[ωB97M-V//r2SCAN+rVV10] mono-H-terminated Si(100)-(2×1) (one H bonded to each dimer atom), etch step (*Si)2(*SiH)SiF + H2O(g) → (*Si)(*SiH)SiF(OH) + *SiH (H2O breaking the Si-Si back bond), 1.18 nm² supercell (remark: not checked against measurements): energy of adsorption before the reaction step (negative if bound) = -0.37 eV, reaction energy from the separated reactants to the product = -0.48 eV